| Crystal | System | Method | Remark | Sliding barrier (out of AbBcA BcCaB stacking) [meV per unit cell] | Sliding barrier per area (out of AbBcA BcCaB stacking) [meV/Å²] | Sliding barrier (out of AbBcA CaAbC stacking) [meV per unit cell] |
|---|---|---|---|---|---|---|
| a bilayer of α-In2Se3-type In2Te3 (fourfold side down) sliding from AbBcA BcCaB to AbBcA CaAbC stacking | sites lettered from the bottom, anions in capitals | rev-vdW-DF2 | not checked against measurements; rough, as the gap is nearly or fully closed; a layer's own planes slip at some shifts, so it may keep its form only by symmetry; sensitive to the choice of valence shells; a change to the β form may be easier than sliding | 42.39 | 2.590 | 19.30 |
| a bilayer of α-In2Se3-type Al2Te3 (fourfold side down) sliding from AbBcA BcCaB to AbBcA CaAbC stacking | sites lettered from the bottom, anions in capitals | optB86b-vdW | not checked against measurements; rough, as the gap is nearly or fully closed; sensitive to the choice of valence shells; a change to the β form may be easier than sliding | 25.48 | 1.759 | 16.64 |